DFT results

IrRu7Ge2Si6 in Pm; PET-OMat-S (machine-learned potential); ΔEf -0.5 eV atom⁻¹
ordered CoSi0.25Ge0.75 in R3; DFT (PBEsol); ΔEf -0.4 eV atom⁻¹
Ho3V2Sn6 in Pmmn; DFT (PBE); ΔEf -0.3 eV atom⁻¹
CeFeSi in P4/nmm; r2SCAN+rVV10 (remark: doubtful: it includes the strain energy of another functional's geometry); ΔEf -0.5 eV atom⁻¹
Cd4ZnS3Te2 in I4mm; MACE-MPA-0 (machine-learned potential); ΔEf -0.4 eV atom⁻¹
WVSe4 in P-6m2; PBE+D3(BJ); ΔEf -0.6 eV atom⁻¹
IrCu2 in P-3m1; DFT (PBEsol); ΔEf 0.1 eV atom⁻¹
LiPdIn2 in Fm-3m; DFT-LDA; ΔEf -0.5 eV atom⁻¹
ordered In0.5GaAl0.5Se3 in R3; revPBE+D3(BJ); ΔEf -0.5 eV atom⁻¹
In5GaN6 in P3m1; MACE-MPA-0+D3(BJ) (machine-learned potential); ΔEf -0.1 eV atom⁻¹
Ge2S3Te in P3m1; optB88-vdW; ΔEf -0.3 eV atom⁻¹
MoRe in R-3m; DFT (PBE); ΔEf 0.2 eV atom⁻¹
ordered Hf0.25Zr0.5Ti0.25Si2 in Cm; r2SCAN+rVV10 (remark: doubtful: it includes the strain energy of another functional's geometry); ΔEf -0.6 eV atom⁻¹
CuSnAlAs2 in Pmmm; SevenNet-l3i5 (machine-learned potential); ΔEf 0.2 eV atom⁻¹
LiAlSe2 in R-3m; PBE+D3(BJ); ΔEf -1.1 eV atom⁻¹
ordered Ba0.5Sr0.5TiO3 in Amm2; DFT (PBE); ΔEf -3.1 eV atom⁻¹
PbSi3C3Sn in P3m1; r2SCAN meta-GGA (remark: doubtful: it includes the strain energy of another functional's geometry); ΔEf 0.0 eV atom⁻¹
rock-salt SnSe in Fm-3m; DFT (PBEsol); ΔEf -0.5 eV atom⁻¹ [experimental value: SnSe (Pnma): formation enthalpy = -88.7 kJ/mol (298.15 K)]
Pb9Si7 in Cm; LAK (remark: doubtful: it includes the strain energy of another functional's geometry); ΔEf 0.5 eV atom⁻¹
VCo2NiSi2 in Pmc21; r2SCAN meta-GGA (remark: doubtful: it includes the strain energy of another functional's geometry); ΔEf -0.4 eV atom⁻¹
La3Sn7 in Cmmm; PET-MAD-S 1.6 (machine-learned potential); ΔEf -0.7 eV atom⁻¹
ordered SnS0.25Se1.75 in Pm; PBE+D3(BJ); ΔEf -0.4 eV atom⁻¹
Cs3LaBr6 in Fm-3m; SevenNet-l3i5 (machine-learned potential); ΔEf -2.0 eV atom⁻¹
ordered Mg0.375Cd0.5Hg0.125S in Pm; MACE-MPA-0 (machine-learned potential); ΔEf -0.9 eV atom⁻¹
La3ScC in Pm-3m; LAK (remark: doubtful: it includes the strain energy of another functional's geometry); ΔEf 0.1 eV atom⁻¹
Ag3Pd3Sn2 in Pm; DFT (PBEsol); ΔEf -0.3 eV atom⁻¹
NaLuCo6O8 in R-3; PBE+U; ΔEf -1.6 eV atom⁻¹
B2NSb in R3m; DFT (PBE); ΔEf 0.7 eV atom⁻¹
Ga12P6BiSb4As in Cm; DFT (PBEsol); ΔEf -0.2 eV atom⁻¹
cubic ScPb2TaO6 in Fm-3m; MACE-MPA-0 (machine-learned potential); ΔEf -2.5 eV atom⁻¹
TiHf3C3N in R3m; DFT (PBEsol); ΔEf -1.2 eV atom⁻¹
Nb3AsP2 in Cm, Cm order with 50% unlike pairs; DFT (PBE); ΔEf -0.9 eV atom⁻¹